compound & symmetry & system & theory & remark & result \\
\hline
cubic aluminum & Fm$\bar{3}$m, #225 & cleavage along a (111) plane decorated with H interstitials, Γ_H = 29.04 nm⁻² (2 per primitive 2D cell), cell charge q = 0, cleaved between atomic planes spaced by 2.30 Å & r2SCAN+rVV10 on r2SCAN geometries & not checked against measurements; the guests by themselves already part the crystal & rigid ΔW$_{sep}$ per H atom (doped minus pure crystal) -0.05 eV; peak cohesive stress in unrelaxed cleavage, approximated by the stress at r2SCAN's peak-stress opening 11.8 GPa; peak traction change Δσ$_{max}$/σ$_{max}$,0 relative to the pure crystal (estimated at the r²SCAN peak opening) -15.6 % \\
cubic molybdenum & Im$\bar{3}$m, #229 & cleavage along a (100) plane decorated with H interstitials, Γ_H = 10.07 nm⁻² (1 per primitive 2D cell), cell charge q = 0, cleaved between atomic planes spaced by 1.58 Å & r2SCAN+rVV10 on r2SCAN geometries & not checked against measurements; r2SCAN probably overstates the clean faces' magnetism & rigid ΔW$_{sep}$ per H atom (doped minus pure crystal) -0.84 eV; peak cohesive stress in unrelaxed cleavage, approximated by the stress at r2SCAN's peak-stress opening 36.7 GPa; peak traction change Δσ$_{max}$/σ$_{max}$,0 relative to the pure crystal (estimated at the r²SCAN peak opening) -17.7 % \\
hexagonal cobalt & P6$_3$/mmc, #194 & cleavage along a (0001) plane decorated with H interstitials, Γ_H = 19.12 nm⁻² (1 per primitive 2D cell), cell charge q = 0, cleaved between atomic planes spaced by 1.98 Å & GGA-PBEsol & not checked against measurements & rigid ΔW$_{sep}$ per H atom (doped minus pure crystal) -0.48 eV; critical cleavage stress σ$_c$ for rigid separation 30.6 GPa; relative shift of the maximum traction from the pure-crystal value -15.8 % \\
Pt & Fm-3m & cleavage through a sheet of interstitial H in the (111) plane, 3.72 H per nm² or 1 per 4 primitive cells of the plane, neutral cell, cut between atomic planes 2.27 Å apart & r2SCAN+rVV10 on r2SCAN geometries & not checked against measurements & rigid ΔW$_{sep}$ per H atom (doped minus pure crystal) -1.04 eV; peak cohesive stress in unrelaxed cleavage, approximated by the stress at r2SCAN's peak-stress opening 25.1 GPa; peak traction change Δσ$_{max}$/σ$_{max}$,0 relative to the pure crystal (estimated at the r²SCAN peak opening) -16.1 % \\